Calculated properties

Q: What does rev-vdW-DF2 give for the reaction Cu(hfac)(vtms)* + O* → Cu(CF3C(O)CC(CF3)O)(vtms)* + OH* on Cu(111) (hfac: hexafluoroacetylacetonate, vtms: vinyltrimethylsilane, SiC5H12) (remark: this method puts whole depositions too far uphill)?
A: The reaction energy for separately adsorbed reactants and products is -0.10 eV.

Q: What does transition-state theory on RPBE give for a single Ru adatom on Co(0001) with 0.25 ML Ni substituted into the top layer (remark: not checked against measurements; the added element's arrangement is assumed)?
A: The hop frequency per pathway in the easiest direction at 25 °C is 1.6e+08 s⁻¹, the hop frequency per pathway in the easiest direction at 100 °C is 1e+09 s⁻¹, the hop frequency per pathway in the easiest direction at 250 °C is 8.8e+09 s⁻¹ and the hop frequency per pathway in the easiest direction at 400 °C is 2.9e+10 s⁻¹.

Q: What does rev-vdW-DF2 give for the band of the Si-O stretch of OH bonded to Si (mixed with the motion of the slab's own bonds; 2 modes per cell) at the reacting site after the step O-H* + Si(nPr)(OMe)3 → O-Si(nPr)(OMe)2* + MeOH on a-SiO2 terminated by OH at an areal density of 4.1 nm⁻² (1.5 nm² cell) (remark: such values missed their lab check in r2SCAN+rVV10; one small patch, and a learned potential made the glass; the product may have lower forms; less sure, as it couples to atoms that were held)?
A: The harmonic band position averaged over modes with intensities as weights is 932 1/cm.

Q: What does ωB97M-V/SMD//B3LYP-D4 give for the cleavage of the Si–O bond by aqueous HF2⁻ in the Si(OH)F2-OSiH3 cluster model of SiO2 (2 further explicit waters, etchant at 1 mol/L, an alternative to the lowest path found, associative path) (remark: this method missed its lab check)?
A: The largest free energy barrier at 25 °C measured from the reactants or any preceding minimum is 35.6 kJ/mol.

Q: What does transition-state theory on PBEsol with r2SCAN+rVV10's prefactor give for one adsorbed Si atom on an Ta(110) substrate (remark: the same calculation in r2SCAN+rVV10 missed its lab check on barriers)?
A: The hop frequency per pathway in the easiest direction at 25 °C is 0.84 s⁻¹, the hop frequency per pathway in the easiest direction at 100 °C is 330 s⁻¹, the hop frequency per pathway in the easiest direction at 250 °C is 300000 s⁻¹ and the hop frequency per pathway in the easiest direction at 400 °C is 1.3e+07 s⁻¹.

Q: What does ωB97M-V//ωB97X-D3(BJ) give for the reaction RuCl3(g) → RuCl2(g) + Cl(g) (remark: not checked against measurements)?
A: The D_0 is 2.29 eV.

Task: estimate the hybrid DFT (HSE06) result for a substitutional lithium impurity at the zirconium site in monoclinic ZrO2 (in its lowest form at each charge) (remark: not checked against measurements).
Answer: relaxation volume (charge state -1, electron reservoir at the VBM) 0.2 Å3, defect relaxation volume in charge state -1 at EF = E_CBM 0.7 Å3, formation energy shift per percent of tensile biaxial (001) strain, q = -1, at EF = EV -26 meV/% and strain coefficient of the formation energy for uniaxial stress along [100], tension positive, charge state q = -1, EF = VBM -79 meV/%

Q: What does r2SCAN on PBEsol geometries give for Ru-site Nb at an ⟨a⟩ edge dislocation of the prismatic slip system in Ru (space group P63/mmc, No. 194) (Burgers vector 1/3⟨11-20⟩, line along [0001], glide plane (1-100), one defect per 8.5 Å of line) (remark: this method missed its lab check in other metals)?
A: The binding energy to the dislocation (positive = attractive) is 1.23 eV.

Q: What does r2SCAN-D4//PBE0-D3(BJ) give for the gas-phase reaction Ti(N(CH3)2)3Cp → Ti(CH3NCH2)(N(CH3)2)Cp + HN(CH3)2 (remark: the same calculation in ωB97M-V missed its lab check on main-group barriers; the saddle lies below the separated products)?
A: The single-step activation enthalpy at 298 K is 109.5 kJ/mol.

Q: What does HISS give for interstitial Ta in monoclinic HfO2 (space group P21/c) (net spin 0 μB at charge +1 and 1 μB at charge 0) (remark: this method missed its lab check)?
A: The trap level Et − Ev (1+/0) is 5.34 eV and the trap depth Ec − Et (1+/0) is 1.24 eV.

Q: What does r2SCAN with semicore states give for a Ga atom (bonded to 4 O at 1.81 to 1.88 Å) in indium gallium oxide (amorphous, 3 In per 1 Ga) (defect-free, quenched sample 2) (remark: such values missed their lab check; a learned potential made the glass)?
A: The C_Q (e²qQ/h) of ⁷¹Ga is 20.1 MHz.

Task: estimate the rev-vdW-DF2 result for the reaction NH* + O* → OH* + N* on Si-terminated tetragonal WSi2(112) (remark: this method missed its lab check; the surface itself rearranges).
Answer: transition-state energy relative to the separately adsorbed reactants 0.71 eV

Task: estimate the rev-vdW-DF2 result for splitting of chemisorbed CH3CH into adsorbed CH2CH and a hydrogen adatom on Al-terminated Al3Ta(110) (remark: this method missed its lab check).
Answer: Ea from the adsorbed reactant 1.24 eV

Task: estimate the HSE06 ΔSCF on r2SCAN geometries result for C on Si's site next to interstitial C in 4H-SiC (space group P63mc) (4H polytype, charge +2, on the Si site with 4 C at 1.88 to 1.89 Å, atom: Si with 4 C at 1.87 to 2.03 Å, 3.1 Å from the defect) (remark: such values missed their lab check; the frozen core may make Si's shifts 10 to 20% too large).
Answer: Si 2p binding energy shift with respect to the corresponding site in the pristine bulk 1.06 eV and Si 2p BE shift referenced to the mean over Si sites in the pristine host 1.04 eV

Task: estimate the transition-state theory on r2SCAN+rVV10 result for MoCl5 adsorbed on a-Ta2O5 with an OH site density of 4.7 sites/nm² (1.27 nm² cell, gas at 10 Pa) (remark: not checked against measurements; includes a surface proton's move; one patch of a glass that a learned potential made; the slab has a lower form).
Answer: log10 θ_mol,eq (fractional, non-reactive) at 250 °C 0.0

Q: What does r2SCAN+rVV10 give for Ni(EtCp)2 adsorbed on hydroxylated α-Al2O3(0001), with 15.3 bridging OH per nm² (coverage 0.73 per nm², intact) (remark: not checked against measurements)?
A: The adsorption energy E_ads (negative = exothermic) is -1.00 eV.